At the r²SCAN level, Pt substituting for Ag in IrAg2Zn8 in Immm (1 in 8) shows a substitution energy of -1.68 eV.
At the HSE06 level, Cu substituting for Pd (next to 1 Te) in Pd13Te3 in Fd-3m (1 in 26) shows a substitution energy of 0.26 eV.
At the PBEsol level, Ge substituting for Ga (8-fold site) in Y2Pt4ZnGa3 in C222 (1 in 9) shows a substitution energy of 0.18 eV.
At the PET-OMat-S (machine-learned potential) level, a Ta-for-Ga substitution in chalcopyrite copper gallium disulfide in I-42d (1 out of 8) shows a substitution energy of 1.48 eV.
According to PBEsol, an Al-for-Ge substitution in ZrBaGeO5 in C2/c (1 out of 4) has a substitution energy of -0.87 eV.
According to PET-OMAD-S (machine-learned potential), a Ta-for-Sc substitution in AlIrSc2 in Fm-3m (1 out of 16) has a substitution energy of 1.16 eV.
According to HSE06, a Ga-for-B substitution (7-fold site) in FeB4 (iron tetraboride) in P6_3/mmc (1 out of 32) (remark: doubtful) has a substitution energy of 2.55 eV.
According to LDA, a Sn-for-Ge substitution in Zn3Ba4Ge in Pmm2 (1 out of 4) (remark: doubtful: it includes the strain energy of another functional's geometry) has a substitution energy of -0.03 eV.
At the r²SCAN level, Fe substituting for Cu in LaScCu4 in Cmmm (1 in 16) shows a substitution energy of 1.06 eV.
At the HSE06 level, a Ni substitutional in 2H-elemental silver (1 out of 36) (remark: doubtful: it includes the strain energy of another functional's geometry) shows a substitution energy of 1.08 eV.
At the PBEsol level, a Cd-for-Zn substitution in Ag2ZnI4 (silver tetraiodozincate) in Pmn2_1 (1 out of 4) shows a substitution energy of 0.03 eV.
According to PBEsol, a Hf-for-Eu substitution in Fe2EuSi2 in I4/mmm (1 out of 5) (remark: doubtful) has a substitution energy of -0.08 eV.
At the optB86b-vdW level, a Ga-for-Si substitution in ZnSiO3 (zinc metasilicate) in Ibam (1 out of 12) (remark: doubtful: it includes the strain energy of another functional's geometry) shows a substitution energy of 5.33 eV.
At the PBEsol level, a Ga-for-Al substitution in NaAlI4 (sodium tetraiodoaluminate) in I-4 (1 out of 8) shows a substitution energy of 0.71 eV.
At the HSE06 level, an Al-for-Cd substitution (site 3 of 3) in Zn4HgCd3S8 in Pm (1 out of 6) shows a substitution energy of -0.11 eV.
According to r²SCAN, a Lu-for-vanadium substitution in rutile vanadium dioxide (1 out of 8) has a substitution energy of -1.78 eV.
At the PBEsol level, a Zr-for-Y substitution (6-fold site) in RuY7I12 in R-3 (1 out of 14) (remark: doubtful) shows a substitution energy of 1.81 eV.
According to r2SCAN+rVV10, a Pb-for-Sn substitution in SnGe5Si2 in I-4 (1 out of 5) has a substitution energy of 0.59 eV.
At the r²SCAN level, a Nb-for-W substitution in WO3 (tungsten(VI) oxide) in P2_12_12_1 (1 out of 8) shows a substitution energy of 0.46 eV.
According to MACE-MPA-0 (machine-learned potential), a Li-for-Mg substitution in Pt3Mg in Cmmm (1 out of 8) has a substitution energy of 0.40 eV.
According to HSE06, a Si-for-As substitution (site 2 of 4) in Al5As4Sb in Cm (1 out of 20) (remark: doubtful: it includes the strain energy of another functional's geometry) has a substitution energy of 2.44 eV.
According to HSE06, an In-for-Pb substitution in PbFrF3 in R3c (1 out of 6) has a substitution energy of 0.96 eV.
According to HSE06, Al substituting for Pt in Sr3CoPtO6 in R-3c (1 in 4) (remark: doubtful: it includes the strain energy of another functional's geometry) has a substitution energy of -4.89 eV.
At the r²SCAN level, a Cu-for-Zn substitution (site 1 of 2) in SnZn2SiAs4 in I-4 (1 out of 8) (remark: doubtful) shows a substitution energy of 1.01 eV.